Simulation summary

## amorphous SiO2 with 4.1 Si-CH3 per nm², surface C atom (bonded to 3 H; 1.0 Å below the adsorbate-free surface's top heavy atom) beside reacted OH (bonded to the surface, from which CH3 came loose), coverage 0.69 per nm²
r2SCAN ΔSCF on r2SCAN+rVV10 geometries results
remark: its lab check passed, but had no case like this; one small patch, and a learned potential made the glass; other products may be lower; less sure, as electrons probably drifted into a level that the hole pulls down; about the mean of a spin-split line
core-level C 1s binding energy (from the vacuum level of the adsorbate-free surface, calibrated to one measured line): 290.50 eV